PBEsol run on Y4FeZn3 [P4/mmm] finished: crystallographic density Dx = 6.022 g/cm^3, average distance from each atom to its closest neighbor = 2.987 Å, lattice constant a = 3.451 Å, unit-cell parameter c = 14.07 Å, mean radius of the first coordination shell around the yttrium site = 3.147 Å